| crystal | space group | system | theory | result |
|---|---|---|---|---|
| Ge2N2O | Cmc21, No. 36 | ε_[010] = -2%, uniaxial | BLYP | E_strain 2.375 meV/atom; σ_uniaxial (tensile > 0) -2.524 GPa |
| dolomite-type MgSrC2O6 | - | (0001) biaxial strain, ε∥ = +2%, ε⊥ = 0 | DFT (r2SCAN) | E_strain 7.216 meV/atom; average of the two in-plane principal stresses (tension taken as positive) 4.811 GPa |
| BeHg2ZnTe4 | R3m | -1.2% biaxial strain in the (10-10) plane | DFT (r2SCAN) | E_strain 2.241 meV/atom; average of the two in-plane principal stresses (tension taken as positive) -0.987 GPa |
| Cd3MgSeTe3 | P3m1, No. 156 | ε_[11-20] = -0.75%, uniaxial | rMS-RPBEl | E_strain 0.241 meV/atom; σ_uniaxial (tensile > 0) -0.262 GPa |
| In3Ga2P4Sb | R3m | -0.8% biaxial strain in the (0001) plane | r2SCAN+D4 | E_strain 1.418 meV/atom; average of the two in-plane principal stresses (tension taken as positive) -1.153 GPa |
| HfHgCl6 | R-3, No. 148 | under uniaxial strain of +4.5% in the [0001] direction, other dimensions fixed | DFT (r2SCAN) | E_strain 7.484 meV/atom; σ_uniaxial (tensile > 0) 2.003 GPa |
| ditantalum silicide (Ta2Si) | P-3m1, No. 164 | (10-10) biaxial strain, ε∥ = -3%, ε⊥ = 0 | MACE-MPA-0 (machine-learned potential) | E_strain 56.60 meV/atom; average of the two in-plane principal stresses (tension taken as positive) -19.73 GPa |
| Ca4Sr2TeSe5 | C2, No. 5 | +3.38% [100]/[010] shear strain | SevenNet-l3i5+D3(BJ) (machine-learned potential) | E_strain 2.473 meV/atom; shear stress τ 0.840 GPa |
| InScY2N4 | Cmmm, No. 65 | ε_[010] = -3%, uniaxial | DFT (PBEsol) | E_strain 9.974 meV/atom; σ_uniaxial (tensile > 0) -8.236 GPa |
| hexagonal beryllium nitride | - | (0001) biaxial strain, ε∥ = +2.4%, ε⊥ = 0 | TM | E_strain 13.73 meV/atom; average of the two in-plane principal stresses (tension taken as positive) 13.12 GPa |
| silver aluminum selenide (AgAlSe2) | P-4m2, No. 115 | (001) biaxial strain, ε∥ = +1.5%, ε⊥ = 0 | DFT (r2SCAN) | E_strain 4.153 meV/atom; average of the two in-plane principal stresses (tension taken as positive) 1.798 GPa |
| Al2InNAs2 | I-4m2, No. 119 | under biaxial strain of +1% in the (001) plane | MS2 | E_strain 1.521 meV/atom; average of the two in-plane principal stresses (tension taken as positive) 1.326 GPa |
| HgZnCd2Be2S6 | Cm, No. 8 | +0.75% [100]/[010] shear strain | DFT (PBEsol) | E_strain 0.062 meV/atom; shear stress τ 0.132 GPa |
| tetradymite-type Bi2Te2Se | - | +1.8% [11-20]/[1-100] shear strain | PET-MAD-S 1.6+D3(BJ) (machine-learned potential) | E_strain 0.704 meV/atom; shear stress τ 0.398 GPa |
| LaTiPt2Zn | I-4m2 | +0.75% biaxial strain in the (100) plane | SevenNet-l3i5 (machine-learned potential) | E_strain 0.491 meV/atom; average of the two in-plane principal stresses (tension taken as positive) 0.522 GPa |
| ordered Mg0.5Zn0.5Te | I-42d, No. 122 | under biaxial strain of +1% in the (110) plane | DFT (r2SCAN) | E_strain 1.464 meV/atom; average of the two in-plane principal stresses (tension taken as positive) 0.748 GPa |